Calculated properties

Task: estimate the r2SCAN+D3(BJ) result for 2H-NbS₂ (remark: doubtful: a label or description may not fit the structure that was computed).
Answer: volume per atom 19.5 Å^3/atom

Q: What does r2SCAN meta-GGA give for monoclinic W₁₈O₄₉ (+1.5% (001) biaxial strain)?
A: The longest W–X distance (X = first-shell neighbor) is 2.129 angstrom and the out-of-plane strain normal to (001) is -0.988 %.

Task: estimate the B3PW91 result for Ag2CdSTe (P3m1).
Answer: calculated E_gap 0.89 eV

Q: What does rSCAN give for PbSnSb2O8 (C2/m)?
A: The calculated E_gap is 1.84 eV.

Q: What does HSE06+D3 give for COS (R3m) (at 0.5 GPa)?
A: The calculated E_gap is 6.05 eV.

Task: estimate the HSE06 hybrid DFT result for CaPdSi₃ (Cmmm).
Answer: volume per atom 18.2 Å^3/atom

Task: estimate the SevenNet-l3i5 (machine-learned potential) result for MoW₃Co₈ (P4̄m2).
Answer: volume per atom 12.1 Å^3/atom

Q: What does r2SCAN+SOC give for Zr4Ti2NbBi (Amm2)?
A: The heat of formation is -0.04 eV atom⁻¹.

Task: estimate the DFT (PBEsol) result for halite (NaCl).
Answer: a 5.611 angstrom, crystal density 2.198 g/cm³, mean distance to the closest neighbouring atom 2.805 angstrom, shortest Na nearest-neighbour distance 2.805 angstrom and longest Na–X distance (X = first-shell neighbor) 2.805 angstrom
Measurements on it find a = 5.641 Å (299 K, X-ray diffraction) and a density of 2.16 g/cm³ (300 K).

Task: estimate the DFT-LDA result for HfGeO₄ (Cmmm).
Answer: electron band mass 0.34 m_0

Q: What does r2SCAN meta-GGA give for Al₈Sb₇As (Fmm2)?
A: The compression modulus is 58 GPa.

Task: estimate the DFT-LDA result for vacancy-ordered double perovskite Rb2SeBr6 (Fm-3m) (at 8 GPa).
Answer: calculated minimum direct energy gap 1.706 eV

Q: What does SOGGA11 give for MnNi₂Bi (P4/mmm)?
A: The mean density of states in a window of roughly ±0.4 eV centred on E_F is 0.864 states/eV per atom and the highest spin moment of any atom is 3.479 μB.

Task: estimate the DFT (PBEsol) result for CuPt-ordered In₂AsSb.
Answer: volume per atom 31.4 Å^3/atom

Q: What does DFT (PBEsol) give for InMnVF₆ (P312)?
A: The volume per atom is 16.3 Å^3/atom.

Task: estimate the r2SCAN meta-GGA result for Mg2ScTaO6 (R3).
Answer: volume per atom 11.0 Å^3/atom

Task: estimate the rVV10 result for C₅₄H₅₈Si₂ (P1̄).
Answer: heat of formation -0.12 eV atom⁻¹

Q: What does r2SCAN meta-GGA give for Bi₂YS₄Cl (C2/m)?
A: The electron band mass is 0.29 m_0.

Task: estimate the r2SCAN meta-GGA result for La2Pt2SiGe3 (Amm2) (-3% uniaxial strain along [001]).
Answer: a 4.429 angstrom, lattice parameter b 4.477 angstrom, unit-cell parameter c 16.65 angstrom, crystal density 9.193 g/cm³, mean distance to the closest neighbouring atom 2.639 angstrom and shortest Pt nearest-neighbour distance 2.354 angstrom

Q: What does HSE06+D3 give for CSe2 (Pa-3) (at 0.5 GPa)?
A: The volume per atom is 31.1 Å^3/atom.

Q: What does PET-MAD-S 1.6 (machine-learned potential) give for Cu₂HgSnSe₄ (I4̄)?
A: The lowest zone-center optical phonon frequency (negative if imaginary) is 39.88 cm⁻¹.

Task: estimate the rMS-RPBEl result for Hf2FeCo (P4/mmm).
Answer: magnetization M 0.28 μ_B/atom

Task: estimate the MACE-MPA-0 (machine-learned potential) result for Ba2IrScO6 (P4/mmm) (P4/mmm order with 67% unlike pairs).
Answer: volume per atom 14.1 Å^3/atom

Q: What does MACE-MPA-0 (machine-learned potential) give for Zr2CoGe2 (C2/m)?
A: The heat of formation is -0.75 eV atom⁻¹.